r2SCAN+rVV10 predicts that RbAgHCl3 in C2/m has a per-atom electron population of the occupied Cl(3p) states of 5.6 and a normalized first moment of the occupied Cl 3p projected density of states about the VBM of -2.26 eV.
r2SCAN+rVV10 gives RaSb2Cl12 in P1 a per-atom electron population of the occupied Sb(5s) states of 1.3, a normalized first moment of the occupied Sb 5s projected density of states about the VBM of -10.11 eV, a per-atom electron population of the occupied Sb(5p) states of 2.2, a per-atom electron population of the occupied Cl(3p) states of 5.4 and a normalized first moment of the occupied Cl 3p projected density of states about the VBM of -1.47 eV.
r2SCAN predicts that lanthanum copper indium germanide (La2Cu3InGe4) in P-4m2 has a per-atom electron population of the occupied Ge(4p) states of 3.0 and a normalized first moment of the occupied Ge 4p projected density of states about E_F of -3.28 eV.
r2SCAN+U predicts that KCeP4O12 in P21 has a per-atom electron population of the occupied P(3p) states of 1.0, a normalized first moment of the occupied P 3p projected density of states about the VBM of -7.61 eV, a per-atom electron population of the occupied O(2p) states of 4.8 and a normalized first moment of the occupied O 2p projected density of states about the VBM of -5.33 eV.
r2SCAN gives ScMg2Pd9 in P4/mmm a per-atom electron population of the occupied Sc(3d) states of 1.7, a normalized first moment of the occupied Sc 3d projected density of states about E_F of -2.66 eV, a per-atom electron population of the occupied Pd(4d) states of 9.4 and a normalized first moment of the occupied Pd 4d projected density of states about E_F of -2.62 eV.
r2SCAN+rVV10 gives indium telluride (In2Te5) in C2/m a per-atom electron population of the occupied In(5s) states of 1.1, a normalized first moment of the occupied In 5s projected density of states about the VBM of -5.87 eV, a per-atom electron population of the occupied In(5p) states of 1.7, a per-atom electron population of the occupied Te(5s) states of 1.8, a normalized first moment of the occupied Te 5s projected density of states about the VBM of -10.77 eV and a per-atom electron population of the occupied Te(5p) states of 4.2.
r2SCAN gives yttrium gallium silicide (Y10Ga3Si3) in P-62m a per-atom electron population of the occupied Y(4d) states of 1.9, a normalized first moment of the occupied Y 4d projected density of states about E_F of -1.58 eV, a per-atom electron population of the occupied Ga(4s) states of 1.2, a normalized first moment of the occupied Ga 4s projected density of states about E_F of -5.94 eV, a per-atom electron population of the occupied Ga(4p) states of 2.6 and a normalized first moment of the occupied Ga 4p projected density of states about E_F of -1.25 eV.
r2SCAN gives BaIn4Sn2 intermetallic in Cmmm a per-atom electron population of the occupied Sn(5s) states of 1.5, a normalized first moment of the occupied Sn 5s projected density of states about E_F of -7.20 eV, a per-atom electron population of the occupied Sn(5p) states of 2.9 and a normalized first moment of the occupied Sn 5p projected density of states about E_F of -2.72 eV.
r2SCAN predicts that CoSn4 intermetallic in I41/acd has a per-atom electron population of the occupied Co(3d) states of 8.1, a normalized first moment of the occupied Co 3d projected density of states about E_F of -1.59 eV, a per-atom electron population of the occupied Sn(5s) states of 1.5, a normalized first moment of the occupied Sn 5s projected density of states about E_F of -7.14 eV, a per-atom electron population of the occupied Sn(5p) states of 2.5 and a normalized first moment of the occupied Sn 5p projected density of states about E_F of -3.50 eV.
r2SCAN+rVV10 predicts that SiSe in Imma has a per-atom electron population of the occupied Si(3p) states of 2.5, a per-atom electron population of the occupied Se(4p) states of 4.4 and a normalized first moment of the occupied Se 4p projected density of states about the VBM of -3.69 eV.
r2SCAN gives W10GeSi5 in I422 a per-atom electron population of the occupied W(5d) states of 5.2, a normalized first moment of the occupied W 5d projected density of states about E_F of -3.51 eV, a per-atom electron population of the occupied Ge(4s) states of 1.2, a normalized first moment of the occupied Ge 4s projected density of states about E_F of -11.20 eV, a per-atom electron population of the occupied Ge(4p) states of 2.9 and a normalized first moment of the occupied Ge 4p projected density of states about E_F of -5.73 eV.
r2SCAN predicts that TiNi6Sn intermetallic in P4/mmm has a per-atom electron population of the occupied Sn(5p) states of 3.0 and a normalized first moment of the occupied Sn 5p projected density of states about E_F of -4.69 eV.